Calculated properties

- hydroxylated hexagonal La2O3(0001), with 10.0 OH per nm², band of the O-H stretch of weakly hydrogen-bonded OH bonded to Hf and two La (one mode per cell) at the reacting site before the step O-H* + O-HfCl3* → (O)2HfCl2* + HCl (earlier: HfCl4 binds at O-H and loses Cl as HCl), 1.2 nm² cell: GGA-PBEsol (remark: such values missed their lab check in r2SCAN+rVV10; one of several forms of this termination) harmonic wavenumber 3541 cm-1